## Zn$_4$KAs$_2$P (P4/mmm)
HSE06 hybrid DFT results
assured complexity factor of the holes in HSE06: 2.9
assured density-of-states mass of the holes in HSE06: 1.46 mₑ
complexity factor of the electrons in HSE06: 4.3
electron mass in HSE06, in the lightest direction: 0.17 mₑ
least vertical distance from the electrons' band to the next, near its edge, in HSE06: 1.01 eV
assured complexity factor of the electrons in HSE06: 4.3

## ErTlSe$_2$ (R$\bar{3}$m)
HSE06 hybrid DFT results
remark: without spin-orbit coupling
assured complexity factor of the holes in HSE06: 1.2
assured density-of-states mass of the holes in HSE06: 0.29 mₑ
complexity factor of the electrons in HSE06: 5.3
electron mass in HSE06, in the lightest direction: 0.59 mₑ
electron mass in HSE06, in the heaviest direction: 0.95 mₑ
least vertical distance from the electrons' band to the next, near its edge, in HSE06: 0.10 eV

## PbSrSe$_2$ (R$\bar{3}$m)
HSE06 hybrid DFT results
assured complexity factor of the holes in HSE06: 0.9
assured density-of-states mass of the holes in HSE06: 0.33 mₑ
complexity factor of the electrons in HSE06: 1.1
electron mass in HSE06, in the lightest direction: 0.19 mₑ
electron mass in HSE06, in the heaviest direction: 0.69 mₑ
least vertical distance from the electrons' band to the next, near its edge, in HSE06: 1.43 eV

## chalcopyrite zinc silicon diphosphide (I$\bar{4}$2d)
HSE06 hybrid DFT results
assured complexity factor of the holes in HSE06: 1.1
assured density-of-states mass of the holes in HSE06: 0.51 mₑ
complexity factor of the electrons in HSE06: 1.4
electron mass in HSE06, in the lightest direction: 0.27 mₑ
electron mass in HSE06, in the heaviest direction: 0.79 mₑ
least vertical distance from the electrons' band to the next, near its edge, in HSE06: 0.44 eV